Calculated properties

formula, symmetry, case, method, remark, result
ordered Hf0.5Zr0.5O2, "Pc, No. 7", "gallium substituting for hafnium paired with lanthanum substituting for hafnium, polar orthorhombic phase, Hf and Zr in alternate (001) planes, charge -1, spin 1/2, about C1 symmetry, nucleus: O with 2 Hf at 2.07 to 2.12 Å and 1 Zr at 2.15 Å, 2.62 Å from the atom with the most spin", DD-PBE0 on HSE06 geometries, this charge is never the stable one, isotropic ¹⁷O hyperfine coupling a -6.88 MHz; axial ¹⁷O hyperfine coupling b (A∥ = a + 2b) -6.71 MHz; quadrupole coupling eQVzz/h of ¹⁷O 1.60 MHz; net spin on the atom (in its Voronoi cell) 0.038 electrons
monoclinic ZrO2, "P21/c, No. 14", "platinum substituting for zirconium, charge -1, spin 1/2, about C1 symmetry, nucleus: O with 2 Zr at 1.99 to 2.07 Å and 1 Pt at 2.28 Å, 2.28 Å from the atom with the most spin", PBEsol on HSE06 geometries, this charge is never the stable one, isotropic ¹⁷O hyperfine coupling a -104 MHz; axial ¹⁷O hyperfine coupling b (A∥ = a + 2b) -18.8 MHz; quadrupole coupling eQVzz/h of ¹⁷O -3.37 MHz; net spin on the atom (in its Voronoi cell) 0.134 electrons
baddeleyite-type HfO2, -, "scandium substituting for hafnium paired with a hydrogen interstitial defect, charge +1, spin 1/2, about C1 symmetry, nucleus: O with 1 H at 1.84 Å, 2 Hf at 2.05 to 2.18 Å and 1 Sc at 2.11 Å, 2.69 Å from the atom with the most spin", DD-PBE0 on HSE06 geometries, -, isotropic ¹⁷O hyperfine coupling a -14.1 MHz; axial ¹⁷O hyperfine coupling b (A∥ = a + 2b) -13.0 MHz; quadrupole coupling eQVzz/h of ¹⁷O -1.23 MHz; net spin on the atom (in its Voronoi cell) 0.077 electrons
rutile TiO2, "P42/mnm, No. 136", "iridium substituting for titanium, charge 0, spin 1/2, about C2h symmetry, nucleus: O with 1 Ir at 1.96 Å and 2 Ti at 1.97 to 1.98 Å, 1.96 Å from the atom with the most spin, mean of 2 alike", HSE, -, isotropic ¹⁷O hyperfine coupling a -3.89 MHz; axial ¹⁷O hyperfine coupling b (A∥ = a + 2b) -12.5 MHz; quadrupole coupling eQVzz/h of ¹⁷O -4.50 MHz; field-gradient asymmetry η 0.28; net spin on the atom (in its Voronoi cell) 0.076 electrons; net s spin on the atom (in its PAW sphere) 0.001 electrons
alpha-Al2O3, R-3c, "C on Al's site next to C on O's site, charge 0, spin 1/2, about C1 symmetry, nucleus: O with 4 Al at 1.83 to 2.00 Å, 2.6 Å from the atom with the most spin", DD-PBE0 on HSE06 geometries, -, isotropic ¹⁷O hyperfine coupling a -31.9 MHz; axial ¹⁷O hyperfine coupling b (A∥ = a + 2b) -8.82 MHz; quadrupole coupling eQVzz/h of ¹⁷O 2.34 MHz; net spin on the atom (in its Voronoi cell) 0.053 electrons
alpha-quartz SiO2, "P3221, No. 154", "arsenic substituting for silicon paired with zirconium substituting for silicon, charge 0, spin 1/2, about C1 symmetry, nucleus: O with 1 Si at 1.63 Å, 1 As at 1.86 Å and 1 Zr at 2.84 Å, 1.86 Å from the atom with the most spin", r²SCAN on HSE06 geometries, this charge is never the stable one; in a test radical the isotropic part was over 25% off the all-electron value, isotropic ¹⁷O hyperfine coupling a -134 MHz; axial ¹⁷O hyperfine coupling b (A∥ = a + 2b) -39.3 MHz
HfSiO4, I41/amd, "Si on Hf's site next to a vacancy of O, charge +1, spin 1/2, about Cs symmetry, nucleus: O with 1 Si at 1.63 Å and 2 Hf at 2.09 to 2.31 Å, 3.27 Å from the atom with the most spin, mean of 2 alike", DD-PBE0 on HSE06 geometries, this charge is never the stable one, isotropic ¹⁷O hyperfine coupling a -3.84 MHz; axial ¹⁷O hyperfine coupling b (A∥ = a + 2b) -1.57 MHz; net spin on the atom (in its Voronoi cell) 0.018 electrons
cubic Y2O3, Ia-3, "Ge on Y's site next to N on O's site, charge +3, spin 1/2, on the Y site with 6 O at a mean 2.28 Å, about C1 symmetry, nucleus: O with 1 Ge at 1.94 Å and 3 Y at 2.34 to 2.40 Å, 2.87 Å from the atom with the most spin", HSE, -, isotropic ¹⁷O hyperfine coupling a -7.40 MHz; axial ¹⁷O hyperfine coupling b (A∥ = a + 2b) -3.40 MHz; quadrupole coupling eQVzz/h of ¹⁷O -4.66 MHz; field-gradient asymmetry η 0.28; net spin on the atom (in its Voronoi cell) 0.019 electrons; net s spin on the atom (in its PAW sphere) 0.001 electrons
β-Ga2O3, C2/m, "Mg on Ga's site next to S on O's site, charge 0, spin 1/2, on the O site with 3 Ga at a mean 1.91 Å and the Ga site with 6 O at a mean 2.00 Å, about C1 symmetry, nucleus: O with 3 Ga at 1.88 to 2.04 Å, 2.49 Å from the atom with the most spin", DD-PBE0 on HSE06 geometries, this charge is never the stable one, isotropic ¹⁷O hyperfine coupling a -91.1 MHz; axial ¹⁷O hyperfine coupling b (A∥ = a + 2b) -43.0 MHz; quadrupole coupling eQVzz/h of ¹⁷O 3.74 MHz; net spin on the atom (in its Voronoi cell) 0.259 electrons
wurtzite ZnO, P63mc, "Al on Zn's site next to Cu on Zn's site, charge +1, spin 1/2, about Cs symmetry, nucleus: O with 1 Cu at 1.93 Å and 3 Zn at 1.97 to 1.99 Å, 1.93 Å from the atom with the most spin, mean of 2 alike", HSE, -, isotropic ¹⁷O hyperfine coupling a -14.8 MHz; axial ¹⁷O hyperfine coupling b (A∥ = a + 2b) -9.63 MHz; quadrupole coupling eQVzz/h of ¹⁷O -0.86 MHz; field-gradient asymmetry η 0.15; net spin on the atom (in its Voronoi cell) 0.051 electrons; net s spin on the atom (in its PAW sphere) 0.002 electrons